Calculated properties

- amorphous InGaZnO4, O atom (bonded to 1 In, 1 Ga and 1 Zn; 3.51 Å from the defect) at an O vacancy holding one H (charge -1; as H on metal; the missing O was bonded to 2 Ga and 1 Zn; nearest metals Ga at 1.9 Å, Zn at 2.1 Å, Ga at 2.7 Å, Ga at 3.1 Å and Zn at 3.4 Å): LAK on r²SCAN geometries (remark: such values missed their lab check; a learned potential made the glass; it may ionize in a larger cell; metals trap two of the electrons, and in HSE06 such forms are almost never as stable as charge +1) ¹⁷O C_Q 4.79 MHz